Calculated properties

| crystal | space group | method | result |
|---|---|---|---|
| Ag₅AuF₆ | C2/m | r2SCAN | mean atomic volume 14.9 Å³ per atom |
| C16H12ClFO3S | P-1 | r²SCAN+rVV10 shifted to the HSE06 gap | lowest photon energy with direct absorption coefficient α_dir ≥ 1 μm⁻¹ 4.24 eV; calculated offset of the absorption onset above the band gap 0.01 eV; lowest photon energy with direct absorption coefficient α_dir ≥ 10 μm⁻¹ 4.32 eV; α_direct at λ = 589 nm 0.00 per μm; η_max of an ideal 0.5 μm thick solar cell (direct transitions only) 0.0 % |